According to r²SCAN, Co2Sc2Si2C [C2/m, No. 12] has a volume of 13 Å³ per atom.
According to r²SCAN+rVV10, SnSrRbSe3 [Cmcm, No. 63] has a Vzz at the Rb nucleus of -2.20 ×10²¹ V/m², a Rb quadrupolar asymmetry parameter ηQ of 0.39, an unsigned quadrupole coupling constant (QCC) of Rb of 7.09 MHz, a highest-frequency Rb NQR line of 3.63 MHz, a Vzz at the Sr nucleus of 2.55 ×10²¹ V/m² and a Sr quadrupolar asymmetry parameter ηQ of 0.48.
At the r²SCAN level, BaP3 [C2/m, No. 12] shows an E_hull of 34 meV/atom, a cohesive energy per atom of 3.85 eV per atom and a crystallographic density Dx of 3.88 g cm⁻³.
According to r²SCAN, B2 AuSc has a perceptual lightness L* of 63, a CIE a* of 18, a yellowness (b*) of 7 and a C* (CIELAB color) of 19.
According to r²SCAN, Nb2BaF11 [Ibam, No. 72] has an enthalpy of formation of -3.5 eV per atom.
According to r²SCAN+rVV10 shifted to the HSE06 gap, HoTe2O5Cl [P-1, No. 2] has a refractive index n (λ → ∞) of 2.10, an ε_inf of 4.41, an optical constant n at 589 nm of 2.17, a long-wavelength Δn of 0.131, a Δn(589 nm) of 0.157 and a reciprocal dispersive power of 22.
At the r²SCAN level, Ru5Nb2HfB2 [Cmmm, No. 65] shows a DOS at EF with SOC of 0.23 per eV per atom and a cohesive energy with SOC of 6.79 eV per atom.
According to r²SCAN, AlTa4S8 [P63/mmc] has an average Al Bader charge of 2.36 e, an average Ta Bader charge of 1.67 e and an average S Bader charge of -1.13 e.
According to r²SCAN, Y2CoRhB2N2 [P-4m2] has an interband ε2 at 3 eV of 11 and an interband ε2 at 5 eV of 5.9.
According to r²SCAN+rVV10, PaBaBr6 [C2/m, No. 12] has a centre of gravity of the occupied Br 4p states with respect to the top of the valence band of -3.37 eV.
According to r²SCAN, MnCoSb2 [Pmma] has a largest sphere-integrated spin magnetic moment of 3.65 Bohr magnetons, a mean spin-splitting energy over the uppermost 1 eV of the occupied bands of 0.065 eV, a mean spin splitting ⟨ΔEs⟩ of the empty bands (lowest 1 eV) of 0.11 eV and an energy difference E_non-AM − EAM between the most stable non-altermagnetic and altermagnetic orders of 16 meV per magnetic atom.
At the r²SCAN level, SnZnF4 [C2/c, No. 15] shows a volume of 14 Å³ per atom.